Task: estimate the r2SCAN meta-GGA result for Ti3Cr3GeSiSb (P-6).
Answer: bulk modulus B 120 GPa

Task: estimate the r2SCAN+U result for perovskite LaVO$_3$ (Pnma).
Answer: D$_{calc}$ 6.50 g/cm³

Q: What does r2SCAN+rVV10 give for MgSn$_2$Sb$_2$ (P1)?
A: The net magnetization is 0.00 μB/atom.

Q: What does r2SCAN meta-GGA give for Sr2TaP2 (Pmmn)?
A: The D$_{calc}$ is 5.53 g/cm³, the decomposition energy (negative if stable) is 139 meV/atom, the cohesion energy is 4.66 eV atom⁻¹ and the density of states at the Fermi level is 0.49 per eV per atom.

Q: What does r2SCAN+rVV10 give for AlO(NO$_3$) (P2$_1$/c)?
A: The volume per atom is 11.3 Å³ per atom.

Q: What does HSE06 hybrid DFT give for SbO(AsO4) (P212121)?
A: The computed band gap is 3.97 eV.

Q: What does r2SCAN+rVV10 give for InIrS$_3$ (C2/m) (spin-unpolarized)?
A: The formation energy is -0.55 eV atom⁻¹.

Task: estimate the r2SCAN+U with independent particles and HSE06's gap result for MoAsO4 (Pna21) (gap: HSE06, wavelength: 589, thickness: 500).
Answer: polarization-dependent absorption edge shift 0.54 eV, absorption coefficient at 589 nm 8.50 per μm, maximum theoretical power conversion efficiency (PCE) of a solar absorber layer 500 nm thick 24.0 % and ion-clamped dielectric constant within the independent-particle approximation (IPA) 6.36

Q: What does r2SCAN meta-GGA give for Sr$_3$NiZn$_2$Sb$_4$ (R$\bar{3}$m)?
A: The formation energy is -0.56 eV atom⁻¹.

Task: estimate the r2SCAN meta-GGA result for SrSnO (P4/mmm).
Answer: formation energy -1.70 eV atom⁻¹

Q: What does r2SCAN+rVV10 give for HfFe$_3$Ag$_2$As$_4$ (P4/nmm)?
A: The volume per atom is 16.1 Å³ per atom.

Task: estimate the r2SCAN meta-GGA result for ZrPdB (Cmmm).
Answer: net magnetization 0.00 μB/atom

Q: What does DFT (PBEsol) give for Ni$_3$Ga$_2$As (Pnma)?
A: The computed band gap is 0.00 eV.

Q: What does r2SCAN meta-GGA give for NaYIrH6 (F-43m) (remark: the crystal is unstable)?
A: The reaction energy for H$_2$ evolution is 0.03 eV per molecule.

Q: What does r2SCAN+rVV10 give for SbO(BF$_4$) (P2$_1$)?
A: The net magnetization is 0.00 μB/atom.

Task: estimate the r2SCAN meta-GGA result for CoPtSi (Pnma).
Answer: highest magnetic moment on any atom 1.54 μB, μ_0M_s 0.00 T, absolute DOS spin polarization at E$_F$ 0.00 % and energy by which FM order is favored over the best competing order -17 meV per magnetic atom

Task: estimate the r2SCAN meta-GGA result for Mg3InN3 (Pnma).
Answer: net magnetization 0.00 μB/atom

Task: estimate the r2SCAN meta-GGA result for EuTa2S6 (Pbcn).
Answer: net magnetization 0.78 μB/atom

Task: estimate the HSE06 hybrid DFT result for SrTiF$_6$ (P2/c).
Answer: computed band gap 6.90 eV

Q: What does r2SCAN meta-GGA give for Ge$_3$N$_4$(101) (Fddd)?
A: The surface energy per unit area is 1.43 J/m2.

Task: estimate the r2SCAN meta-GGA result for the (01-12) surface of Zr2Nb4Mn7 (R-3m).
Answer: surface energy per unit area 2.02 J/m2

Task: estimate the r2SCAN+DMFT at 600 K with a fixed double counting, paramagnetic result for V$_3$S (P4$_2$/nbc).
Answer: DMFT bandgap E$_g$ in the PM phase 0.0 eV, DFT+DMFT mass enhancement factor 1.23, Sommerfeld coefficient γ per formula unit from DMFT 6.3 mJ/(mol K²), highest DMFT-calculated instantaneous local moment along the quantization axis 1.84 μB and max. long-lived local moment m$_z$ (DMFT, PM phase) 0.11 μB

Q: What does r2SCANh give for Zn$_7$Fe$_2$O$_{10}$ (R3m)?
A: The formation energy is -1.68 eV atom⁻¹.

Task: estimate the r2SCAN+U+rVV10 result for PtTiSF$_6$ (C222$_1$).
Answer: volume per atom 13.5 Å³ per atom

Task: estimate the HSE06 hybrid DFT result for AcInSe$_2$ (I4$_1$/amd).
Answer: computed minimum direct band gap 1.23 eV

Q: What does r2SCAN meta-GGA give for orthorhombic ZnSiN$_2$?
A: The D$_{calc}$ is 4.91 g/cm³, the decomposition energy (negative if stable) is -206 meV/atom and the cohesion energy is 4.90 eV atom⁻¹.

Task: estimate the r2SCAN+rVV10 result for ScWAs$_3$ (P1).
Answer: D$_{calc}$ 8.08 g/cm³, decomposition energy (negative if stable) 126 meV/atom, cohesion energy 4.93 eV atom⁻¹ and density of states at the Fermi level 0.32 per eV per atom

Task: estimate the BEEF-vdW against the same mixture relaxed again result for Hf$_5$C$_2$ (R$\bar{3}$m) (compare: mixture).
Answer: reaction energy for formation from competing phases with the BEEF-vdW functional 28 meV/atom

Task: estimate the r2SCAN+rVV10 result for InSn3Sb (Imm2).
Answer: formation energy -0.06 eV atom⁻¹

Task: estimate the r2SCAN meta-GGA result for TiCo$_2$Be (Fm$\bar{3}$m).
Answer: volume per atom 10.6 Å³ per atom

Q: What does r2SCAN+U give for V$_3$(BO$_3$)$_2$ (Pnnm)?
A: The stabilisation energy of spiral magnetic order with respect to the lowest-energy collinear order is 0.5 meV per magnetic atom, the spin-spiral rotation angle per unit length is 161 ° per nm, the spin-spiral wavelength λ is 22 angstrom and the deviation from collinearity of the nearest mutually rotated spins in the spin spiral is 31 degrees.

Q: What does r2SCAN+rVV10 give for La$_2$FeTe$_4$ (Pbam)?
A: The volume per atom is 32.2 Å³ per atom.